{"formula": "protonation of adsorbed acac by H₂O₂* to form Hacac* and OOH* on Rh(111)", "case": "Hacac: acetylacetone (enol), acac: acetylacetonate", "xc": "rev-vdW-DF2", "remark": "this method missed its lab check; the path may rise further; only an estimate, as no saddle converged; the top lies below the separated reactants or products", "E_a relative to separately adsorbed reactants [eV]": -0.03}
{"formula": "reaction dmbd* + O* → CH3C(CH2)C(CH2)CH2* + OH* on Ru(10-15)", "case": "dmbd: 2,3-dimethylbutadiene", "xc": "rev-vdW-DF2", "remark": "this method missed its lab check", "E_a relative to separately adsorbed reactants [eV]": 1.76}
{"formula": "the reaction SiF* + H* → HF* + Si* on Mo(110)", "xc": "r2SCAN+rVV10//rev-vdW-DF2", "remark": "the same calculation in rev-vdW-DF2 missed its lab check", "E_a relative to separately adsorbed reactants [eV]": 2.79}
{"formula": "the reaction Al(CH3CH(CH2)CH3)3Cl* + TaCl4* → Al(CH3CH(CH2)CH3)2Cl* + Ta(CH3CH(CH2)CH3)Cl4* on Al-terminated Al3Ta(110)", "xc": "r2SCAN+rVV10//rev-vdW-DF2", "remark": "the same calculation in rev-vdW-DF2 missed its lab check; the program warned about an electronic state; the surface itself rearranges", "E_a relative to separately adsorbed reactants [eV]": 2.24}
{"formula": "reaction N₂H₄* + F* → NH₂NH* + HF* on the Ir(111) surface", "xc": "rev-vdW-DF2", "remark": "this method missed its lab check; a lower minimum lies just before the saddle; the top lies below the separated reactants or products", "E_a relative to separately adsorbed reactants [eV]": -0.02}
{"formula": "the reaction H2O* + I* → HI* + OH* on Al/Sc-terminated Al3Sc(111)", "xc": "optB88-vdW//rev-vdW-DF2", "remark": "the same calculation in rev-vdW-DF2 missed its lab check", "E_a relative to separately adsorbed reactants [eV]": 0.89}
{"formula": "Langmuir–Hinshelwood step H₂* + Cl* → HCl* + H* on N/Ti-terminated TiN(100)", "xc": "optB88-vdW//rev-vdW-DF2", "remark": "the same calculation in rev-vdW-DF2 missed its lab check; freeing the products takes more than this barrier; a reactant or product has no intact minimum", "E_a relative to separately adsorbed reactants [eV]": 1.81}
{"formula": "IrH(PF₃)₄* + H* -> Ir(PF₃)₄* + H₂* on Al/Ir-terminated IrAl (110)", "xc": "optB88-vdW//rev-vdW-DF2", "remark": "the same calculation in rev-vdW-DF2 missed its lab check; only an estimate, as no saddle converged", "E_a relative to separately adsorbed reactants [eV]": 2.10}
{"formula": "W(110) surface reaction step WCl₆(s) + SiH₃(s) → WCl₅(s) + SiH₃Cl(s), with (s) denoting an adsorbed surface species", "xc": "optB88-vdW//rev-vdW-DF2", "remark": "the same calculation in rev-vdW-DF2 missed its lab check; close to its periodic image, so may depend on the cell's size; only an estimate, as no saddle converged; further bonds break past the saddle", "E_a relative to separately adsorbed reactants [eV]": 0.42}
{"formula": "reaction CH₂CC* + O* → CHCC* + OH* on the Ni(111) surface", "xc": "RPBE//rev-vdW-DF2", "E_a relative to separately adsorbed reactants [eV]": 1.40}
{"formula": "the reaction Pt(CH3)* + O* → Pt(CH2)* + OH* on Pt(111)", "xc": "RPBE//rev-vdW-DF2", "E_a relative to separately adsorbed reactants [eV]": 1.74}
{"formula": "reaction Al(CH3CH(CH2)CH3)3Cl* + NiCl* → Al(CH3CH(CH2)CH3)2Cl* + Ni(CH3CH(CH2)CH3)Cl* on Al/Ni-terminated NiAl(110)", "xc": "RPBE//rev-vdW-DF2", "remark": "only an estimate, as no saddle converged", "E_a relative to separately adsorbed reactants [eV]": 0.02}
{"formula": "the reaction MoCl5* + Si* → MoCl4* + SiCl* on Si-terminated hexagonal MoSi2(10-11)", "xc": "optB88-vdW//rev-vdW-DF2", "remark": "the same calculation in rev-vdW-DF2 missed its lab check; the surface itself rearranges", "E_a relative to separately adsorbed reactants [eV]": 1.13}
{"formula": "reaction Ti(Cp)* + H* → Ti* + CpH* on Al-terminated Al3Ti(110)", "xc": "r2SCAN+rVV10//rev-vdW-DF2", "remark": "the same calculation in rev-vdW-DF2 missed its lab check; the saddle is only one stage's, and another may be higher; DFT didn't follow the whole path", "E_a relative to separately adsorbed reactants [eV]": 3.07}
{"formula": "step NH₂* + O* → NH* + OH* on CoSi₂(111) with Si termination", "xc": "r2SCAN+rVV10//rev-vdW-DF2", "remark": "the same calculation in rev-vdW-DF2 missed its lab check; a lower minimum lies just before the saddle; the top lies below the separated reactants or products", "E_a relative to separately adsorbed reactants [eV]": 0.47}
{"formula": "surface reaction Ta(NH₂)I(ads) + H(ads) → Ta(NH₂)(ads) + HI(ads) on N-terminated ε-TaN(101̄1)", "xc": "rev-vdW-DF2", "remark": "this method missed its lab check; only an estimate, as no saddle converged; the top lies below the separated reactants or products", "E_a relative to separately adsorbed reactants [eV]": 2.38}